Calculated properties

r²SCAN run on Mg5In2Sn (space group Immm) finished: zz component of the Sn electric-field-gradient tensor in its principal axis system = 8.56 ×10²¹ V/m², η_Q(Sn) = 0.09
r2SCAN+U+rVV10 run on Cu2CoBr6 (space group Ibam) finished: E_f = -0.42 eV per atom